Simulation summary

## gas-phase proton-transfer reaction SiCl2(CH3)2 + HCl → SiCl3CH3 + CH4
ωB97M-V//ωB97X-D3(BJ) results
Eckart transmission coefficient for the highest-energy transition state at 100 °C: 1.2
Eckart transmission coefficient for the highest-energy transition state at 200 °C: 1.1
Eckart transmission coefficient for the highest-energy transition state at 300 °C: 1.1
Eckart transmission coefficient for the highest-energy transition state at 400 °C: 1.1

## freestanding (-111)-oriented monoclinic ZrO2 (P21/c) thin film with a thickness of 6 cation layers, 2 Y_Zr and 1 V_O in a bare 2×1 cell of 89 Å², dopants in the first subsurface cation layer
r2SCAN+rVV10 results
remark: not checked against measurements; includes a move of the O vacancy to the surface
E_sol (from bixbyite Y2O3, releasing m-ZrO2): 0.407 eV per Y
change in vacuum-level discontinuity on dopant incorporation (surface near the dopants minus remote surface): -0.31 eV

## a-In-Ga-O (cation ratio In:Ga = 1:1), In atom (bonded to 5 O; 3.52 Å from the defect) at an O vacancy holding one H (charge -1; as H on metal; the missing O was bonded to 4 In; nearest metals In at 2.0 Å, In at 2.1 Å, In at 2.3 Å, In at 2.4 Å and In at 3.8 Å)
r2SCAN results
remark: not checked against measurements; a learned potential made the glass; it may ionize in a larger cell; metals trap two of the electrons, and in HSE06 such forms are almost never as stable as charge +1; without the cell's charged background, about 0.2 eV higher per unit of positive charge; with the core hole its sign may differ
initial-state In 1s core-level binding energy shift relative to the In average in the defect-free film: 0.26 eV
initial-state chemical shift of the In 1s XPS binding energy from the same atom's defect-free value: 0.02 eV

## CH2C(CH)CH2(ads) → CH2CCH(ads) + CH2(ads) on Ni2Al3(10-11) with Al termination
harmonic transition-state theory on RPBE//rev-vdW-DF2 results
log10 of the forward rate coefficient in s⁻¹ at 200 °C: -4.5
log10 of the forward rate coefficient in s⁻¹ at 300 °C: -1.4
log10 of the forward rate coefficient in s⁻¹ at 400 °C: 0.8
log10 kb (s⁻¹ per site, unit coverages) at 300 °C: -3.4

## Si, substitutional germanium impurity complexed with a substitutional selenium impurity (Ge_Si–Se_Si), charge +1, spin 1/2, about C3v symmetry, nucleus: Si with 3 Si at 2.34 to 2.35 Å and 1 Se at 2.51 Å, 4.21 Å from the atom with the most spin, mean of 3 alike
HSE06 results
remark: probably depends on the cell's size; the isotropic part lacks core polarization
isotropic ²⁹Si hyperfine parameter A_iso: -17.8 MHz
²⁹Si dipolar hyperfine coupling T (A∥ = a_iso + 2T): -11.1 MHz

## gas-phase oxidative addition IrCp(CO) + Cl2 → IrCpCl2(CO)
collision theory for hard spheres 5 Å across results
remark: not checked against measurements; no saddle was found, and the real rate may be far lower; needs a change of spin, so may be far slower; may be far slower at low pressure
upper limit of log10 of the reaction rate constant in cm³ per molecule per second (S = 0 pathway, 100 °C, P → ∞): -9.5
upper limit of log10 of the reaction rate constant in cm³ per molecule per second (S = 0 pathway, 200 °C, P → ∞): -9.5
upper limit of log10 of the reaction rate constant in cm³ per molecule per second (S = 0 pathway, 300 °C, P → ∞): -9.4
upper limit of log10 of the reaction rate constant in cm³ per molecule per second (S = 0 pathway, 400 °C, P → ∞): -9.4

## rearranged form of amorphous HfO2 with F, then modified (O replaced by 2 F: 1.7 per nm²), recoil ejection of HfF from the surface, 18.64 eV recoil of HfF as a whole along the outward surface normal, with 5 Hf-O and 2 Hf-F bonds to the surface and Hf 3.35 Å below the highest atom, 1.19 nm² cell, 0 K, single trajectory
r2SCAN molecular dynamics results
remark: may be off, as the trajectory didn't conserve energy well; a learned potential made the glass
ΔPE at 119.86 fs: 10.39 eV
ΔPE at 146.58 fs: 10.88 eV
ΔPE at 176.03 fs: 11.66 eV
ΔPE at 203.44 fs: 11.41 eV
ΔPE at 235.34 fs: 12.17 eV
ΔPE at 267.12 fs: 11.73 eV

## clean (111) surface of copper, O atom (bonded to C; one of 3 alike) of intact adsorbed tricarbonyl(1,3-cyclohexadiene)ruthenium, coverage = 1.14/nm2
PBEsol ΔSCF on r2SCAN+rVV10 geometries results
remark: its lab check passed, but had no case like this; partly dissociated, with a bond stretched by over 18%; at best metastable, as a reacted form is lower
BE(O 1s) relative to the Fermi edge with single-line experimental calibration: 531.97 eV

## the gas-phase abstraction SiCl(CH3)3 + NH2 → SiCl(CH2)(CH3)2 + NH3
transition-state theory with Eckart tunneling on r2SCAN-D4//ωB97X-D3(BJ) results
common logarithm of the high-pressure limiting rate coefficient in cm³ molecule⁻¹ s⁻¹ at 100 °C: -14.2
common logarithm of the high-pressure limiting rate coefficient in cm³ molecule⁻¹ s⁻¹ at 200 °C: -14.0
common logarithm of the high-pressure limiting rate coefficient in cm³ molecule⁻¹ s⁻¹ at 300 °C: -13.8
common logarithm of the high-pressure limiting rate coefficient in cm³ molecule⁻¹ s⁻¹ at 400 °C: -13.7

## cubic Y2O3, substitutional nickel on the yttrium site (Ni_Y), defect charge +1, at the Y position coordinated by 6 oxygen atoms at 2.28 Å
r2SCAN results
remark: such values missed their lab check
initial-state contribution to the O 1s XPS binding-energy shift from the pristine crystal, averaged over 6 atoms 2.0 Å from the defect centre: 0.84 eV

## non-crystalline In–Ga–Zn oxide with [In]:[Ga]:[Zn] = 3:1:1, O atom (bonded to 3 In and 1 Ga; 3.00 Å from the defect) at an O vacancy holding one H (charge +1; as H on metal; the missing O was bonded to 3 In; nearest metals In at 2.0 Å, In at 2.1 Å, In at 2.3 Å, Zn at 2.8 Å and Ga at 3.3 Å)
HSE06 on r2SCAN geometries results
remark: such values missed their lab check; a learned potential made the glass; includes a lasting rearrangement of the glass
nuclear quadrupole coupling constant C_Q of ¹⁷O: -3.92 MHz

## Zn_Al defect near the interface between amorphous Al2O3 and the amorphous InGaZnO4 beneath it, 5-coordinated site (all O) in amorphous Al2O3, 5.0 Å away from interface 1
TASK results
remark: one site in one model; one charge is only metastable; the glass itself may hold the carrier; the same calculation in HSE06 missed its lab check
(+1/0) charge transition level above the VBM of amorphous InGaZnO4: -0.22 eV

## 3C-SiC, substitutional manganese on the silicon site (Mn_Si), 3C polytype, charge -1, spin 2, about Cs symmetry, nucleus: Mn with 4 C at 2.01 to 2.02 Å, part of the defect and with the most spin
HSE06 results
remark: not checked against measurements
CQ(⁵⁵Mn): 27.7 MHz
EFG asymmetry parameter η: 0.15

## Si2H6_ads + Cl_ads → SiH3SiH2_ads + HCl_ads on mixed Co/Si-terminated CoSi(100) pre-covered with 8.5 Cl per nm², slab cell with a surface area of 1.17 nm²
harmonic transition-state theory on RPBE//rev-vdW-DF2 results
remark: the surface itself rearranges; it may split as it lands; the layer rearranges into a higher form than its reference, and a lower one may exist
200 °C forward rate constant per site at unit coverages, log10(k/s⁻¹): -16.3
300 °C forward rate constant per site at unit coverages, log10(k/s⁻¹): -11.5
400 °C forward rate constant per site at unit coverages, log10(k/s⁻¹): -8.2

## the reaction MoO2(acac)2* → MoO(acac)2* + O* on Mo(110) precovered with 24.0 B per nm², 1.75 nm² cell, acac: acetylacetonate
r2SCAN+rVV10//rev-vdW-DF2 results
remark: the same calculation in rev-vdW-DF2 missed its lab check on clean surfaces' barriers; the barrier may be too high, as the path starts above the reactants' lowest state; the search may have missed a lower arrangement of the layer
transition-state energy referenced to the vapour-phase reactant: -1.70 eV

## HfZrO4 [Pc], substitutional silicon on the hafnium site complexed with an oxygen self-interstitial (Si_Hf–O_i), polar ortho. phase, Hf and Zr (001) planes stacked alternately, O site of coordination number 3, net charge -2, C1 defect symmetry
r2SCAN results
mean Si–O distance (defect Si to 4 O neighbours): 1.679 Å
net μ_spin: 0 μ_B

## Ru(CO)4 adsorbed on Al/Ru-terminated RuAl(110)
rev-vdW-DF2 results
remark: a bond is so stretched that an adsorbate may be little more than its pieces; a ligand is bound by another atom than usual
maximum C-O bond length within the adsorbate: 1.24 Å
intra-adsorbate Ru–O bond length: 2.21 Å

## C [Fd-3m], Gd on C's site, neutral, 1 unpaired electron
r2SCAN results
remark: the force constants are rough; its structure depends on the supercell's size
force constant k of the Gd–C stretch (2 nearest C atoms): 26.9 eV/Å²
Gd–C bond-stretching force constant k (3rd closest C atom): 26.4 eV/Å²
Gd–C stretching force constant for the 4th nearest C atom: 25.1 eV/Å²

## aluminum and tungsten co-doped tetragonal-phase ZrO2 (P42/nmc), at 6.25% and 3.12% of cation sites, respectively, unstressed, disorder represented by a single Zr29Al2WO64 quasirandom cell
HSE06 on r2SCAN+rVV10 geometries results
remark: not checked against measurements; the tetragonal cell is distorted, and is tetragonal only on average
calculated bandgap (counting any defect levels): 4.44 eV

## second transition state in the aqueous cleavage of the Zr-O bond of Zr(OH)3-OZr(OH)3 (a cluster model of ZrO2) by oxalic acid, 3 further explicit waters, etchant at 1 mol/L, a path on which the metal first binds the new group; at this point: Zr-O forms
B3LYP-D4/C-PCM results
internuclear distance of the scissile Zr–O bond to the leaving group: 2.135 Å
imag. freq. (abs. value): 98 cm^-1
forming Zr–O bond distance: 3.159 Å
angle of the bond being formed to the leaving-group bond: 64 degrees

## the reaction CH3CH2I* → CH2CH2I* + H* on Rh(111) precovered with 1.9 acac per nm², 1.57 nm² cell, acac: acetylacetonate
harmonic transition-state theory on r2SCAN+rVV10//rev-vdW-DF2 results
remark: the same calculation in rev-vdW-DF2 missed its lab check on clean surfaces' barriers; any barrier to entering the layer is left out; the slab's lower magnetic state isn't used
log10 of the unblocked reaction probability per gas-surface encounter at 300 °C (no blocking by the layer): -0.1

## amorphous In-Ga-Zn oxide (In:Ga:Zn = 3:2:1), O atom (neighbours Ga at 1.92 Å (which has 5 O), In at 2.17 Å (6 O), In at 2.20 Å (5 O), In at 2.32 Å (5 O)), defect-free, quenched sample 1, 1 eV broadening, energy scale calibrated to ZnO's measured peak
r2SCAN with half a core hole results
remark: not checked against measurements; a learned potential made the glass
maximum cross-section σ_max of the 1st of 3 O K-edge absorption peaks: 1.31 Mb
O K-edge absorption cross section at the 2nd of 3 peaks: 0.94 Mb
O K-edge XAS peak height (absolute cross section, 3rd of 3 peaks): 0.78 Mb

## non-crystalline In–Ga–Zn oxide with [In]:[Ga]:[Zn] = 2:1:3, Zn atom (neighbours O at 1.92, 1.92 and 2.03 Å; H at 1.70 Å; nearest metal Ga at 2.96 Å; 1.7 Å from the defect) at an O vacancy holding one H (charge -1; as H on metal; the missing O was bonded to 2 In and 2 Zn; nearest metals Zn at 1.8 Å, Zn at 1.9 Å, In at 2.4 Å, In at 3.1 Å and Zn at 3.5 Å)
HSE06 on r2SCAN geometries results
remark: such values missed their lab check; a learned potential made the glass; the structure isn't a minimum in HSE06; it may ionize in a larger cell; metals trap two of the electrons, and in HSE06 such forms are almost never as stable as charge +1
⁶⁷Zn quadrupole coupling constant (C_Q): 23.3 MHz
EFG asymmetry parameter η: 0.63

## CoSn [P6/mmm], CoSn-type phase, under pure shear stress on (0001) along [-12-10]
RPBE results
true shear stress at a shear strain of 21%: 9.83 GPa
true shear stress at a shear strain of 24.5%: 10.1 GPa
true shear stress at a shear strain of 28%: 10.2 GPa
true shear stress at a shear strain of 31.5%: 10.0 GPa
true shear stress at a shear strain of 35%: 9.70 GPa